r²SCAN+rVV10 predicts that tetragonal RuO2(100)/cubic BaZrO3(100) has a smallest cross-interface atomic separation of 2.06 angstrom and an interface dipole potential step ΔV of 1.58 eV. r²SCAN with HSE06 band edges gives Ir3Al deposited on HfO2 (remark: a learned potential made the glass; doubtful) a p-type SBH of 3.44 eV. r²SCAN+rVV10 gives orthorhombic CaCl2(010)/cubic PbSe(100) an ideal work of separation (W_sep) of 0.202 J/m^2, a smallest cross-interface atomic separation of 3.22 angstrom and an interface dipole potential step ΔV of 0.459 eV. r²SCAN+rVV10 gives Fm-3m Ag(100) on Pmc21 AlGaN2(010) [wurtzite (10-10)], fit 2 a smallest cross-interface atomic separation of 2.25 angstrom and an interface dipole potential step ΔV of -0.479 eV. r²SCAN+rVV10 predicts that rhombohedral Al2O3(0001)/cubic PbS(111) has an ideal work of separation (W_sep) of 0.929 J/m^2, a smallest cross-interface atomic separation of 2.28 angstrom and an interface dipole potential step ΔV of 0.0124 eV. r²SCAN+rVV10 with HSE06 band edges gives cubic ZnSe(110) with a cubic Nb(110) overlayer (remark: this method failed a lab check: a barrier's change between two metals on one substrate) an n-type SBH of 0.457 eV and a p-type SBH of 1.88 eV. r²SCAN+rVV10 with HSE06 band edges gives hexagonal GaN(11-20) covered by cubic NaCl(110) a valence band offset of NaCl with respect to GaN of -2.62 eV and a conduction band offset of NaCl with respect to GaN of 0.871 eV. r2SCAN meta-GGA gives BP(001) contacted by Hf a specific interfacial energy of -0.148 J/m^2. r2SCAN meta-GGA predicts that the (113) surface of Hf3P [Cmcm] has an electron work function of 3.6 eV. r²SCAN+rVV10 gives Pnma SrHfO3(010) on P-4m2 AlGaAs2(001) [zincblende (100)], fit 2 an ideal work of separation (W_sep) of 1.40 J/m^2, a smallest cross-interface atomic separation of 1.87 angstrom and an interface dipole potential step ΔV of -0.670 eV. r²SCAN+rVV10 with HSE06 band edges predicts that cubic NaI(110) covered by cubic Li3Sb(110), lattice match 3 has a valence band offset of Li3Sb with respect to NaI of 3.22 eV and a conduction band offset of Li3Sb with respect to NaI of -0.217 eV. r²SCAN+rVV10 gives Pm-3m KMgF3(100) on R3m BaTiO3(11-20), fit 2 an ideal work of separation (W_sep) of 0.860 J/m^2, a smallest cross-interface atomic separation of 2.02 angstrom and an interface dipole potential step ΔV of 0.0378 eV. r²SCAN+rVV10 predicts that cubic Pt(110)/orthorhombic CaTiO3(010), lattice match 4 has a smallest cross-interface atomic separation of 2.06 angstrom and an interface dipole potential step ΔV of 0.850 eV. r2SCAN meta-GGA predicts that the (001) surface of Ta5N8F [C2/m] has an ionization potential of 7.6 eV. BEEF-vdW gives MgZr3N [Pm-3m] an atomic volume of 19 Å3/atom. r²SCAN+rVV10 with HSE06 band edges gives In2Se3-tet/GaS bilayer a conduction band offset of In2Se3-tet with respect to GaS of -0.460 eV. r2SCAN meta-GGA predicts that Zr2N [P-3m1, trigonal] (remark: the magnetic order is undecided) has a largest atomic magnetic moment of 0.08 Bohr magnetons, a magnetization of 0.13 T and a Fermi-level spin polarization magnitude of 41 %. r²SCAN+rVV10 predicts that orthorhombic BaAg2(011)/cubic Pd3Sn(111) has an ideal work of separation (W_sep) of 1.76 J/m^2, a smallest cross-interface atomic separation of 2.72 angstrom and a contact potential difference of -2.43 eV. r2SCAN meta-GGA predicts that LaBN2 [P-1, triclinic] has a shear modulus G of 60 GPa and an elastic modulus of 156 GPa. r²SCAN+rVV10 predicts that cubic Al(111)/rhombohedral Ga2O3(0001) has a smallest cross-interface atomic separation of 1.86 angstrom and an interface dipole potential step ΔV of 0.895 eV. r²SCAN+rVV10 predicts that cubic SrO(100)/tetragonal SrMoO4(001) has an ideal work of separation (W_sep) of 0.771 J/m^2, a smallest cross-interface atomic separation of 2.49 angstrom and an interface dipole potential step ΔV of -1.32 eV. r²SCAN+rVV10 with HSE06 band edges predicts that Fm-3m PbSe(100) on I4/mcm RbN3(001) has a valence band offset of PbSe with respect to RbN3 of 2.65 eV and a conduction band offset of PbSe with respect to RbN3 of -2.60 eV. r²SCAN+rVV10 predicts that monoclinic BiVO4(010)/orthorhombic TlF(100), lattice match 2 has an ideal work of separation (W_sep) of 0.377 J/m^2, a smallest cross-interface atomic separation of 3.13 angstrom and an interface dipole potential step ΔV of 0.626 eV. r²SCAN+rVV10 with HSE06 band edges gives MoO3/HfNCl bilayer (remark: unreliable, as it has next to no gap; this method failed a lab check: barrier for holes) a valence band offset of HfNCl with respect to MoO3 of 2.14 eV. r²SCAN+rVV10 predicts that tetragonal NbAs(101)/hexagonal AlN(10-10) (remark: this method failed a lab check: work of separation) has an ideal work of separation (W_sep) of 1.68 J/m^2. r²SCAN+rVV10 predicts that cubic TiN(100)/cubic BaF2(110) has a smallest cross-interface atomic separation of 2.46 angstrom and an interface dipole potential step ΔV of 1.88 eV. r²SCAN+rVV10 with HSE06 band edges gives orthorhombic ScAlN2(110) [wurtzite (10-10)] covered by cubic CaO(100), lattice match 2 a valence band offset of CaO with respect to ScAlN2 of -1.46 eV and a conduction band offset of CaO with respect to ScAlN2 of -0.355 eV. HSE06+SOC predicts that In0.5625Ga0.4375As/In0.1875Al0.8125As0.5625Sb0.4375 on In0.625Al0.375As(001) has a conduction band offset of In0.1875Al0.8125As0.5625Sb0.4375 with respect to In0.5625Ga0.4375As of 0.986 eV, a valence band offset of In0.5625Ga0.4375As with respect to In0.1875Al0.8125As0.5625Sb0.4375 of 0.0282 eV, a computed Eg(In0.5625Ga0.4375As) of 0.540 eV and a computed Eg(In0.1875Al0.8125As0.5625Sb0.4375) of 1.55 eV. r²SCAN+rVV10 predicts that cubic CoSi2(110)/tetragonal Pd4S(100) has an ideal work of separation (W_sep) of 4.06 J/m^2, a smallest cross-interface atomic separation of 2.29 angstrom and a contact potential difference of 0.182 eV. r²SCAN+rVV10 gives cubic KH(110)/orthorhombic CsPbBr3(010), lattice match 2 an ideal work of separation (W_sep) of 0.928 J/m^2, a smallest cross-interface atomic separation of 1.95 angstrom and an interface dipole potential step ΔV of -3.40 eV. r2SCAN meta-GGA gives Si(111) contacted by Lu5Si3 a specific interfacial energy of 0.755 J/m^2. r²SCAN+rVV10 gives P63/mmc Ti(10-11) on I-4 ZnGa2Se4(100) a smallest cross-interface atomic separation of 2.49 angstrom and an interface dipole potential step ΔV of -0.807 eV.